DFT results

Task: estimate the r²SCAN+rVV10//rev-vdW-DF2 result for the decomposition of surface-bound CH2CH to surface-bound CH2C and hydrogen adatom on Ru(0001) (remark: the same calculation in rev-vdW-DF2 missed its lab check).
Answer: transition-state energy relative to the adsorbed reactant 0.09 eV

Task: estimate the rev-vdW-DF2 result for the decomposition of surface-bound CH3C(CH2)(CH3)N to surface-bound CH3C(CH2)CH3 and nitrogen adatom on Mo(110) (remark: this method missed its lab check).
Answer: transition-state energy relative to the adsorbed reactant 0.66 eV

Task: estimate the rev-vdW-DF2 result for the loss of H from cyclo[CH2CHCHCHCHCH](a) to yield C6H6(a) + H(a) on Rh(211) (remark: this method missed its lab check).
Answer: transition-state energy relative to the adsorbed reactant 0.38 eV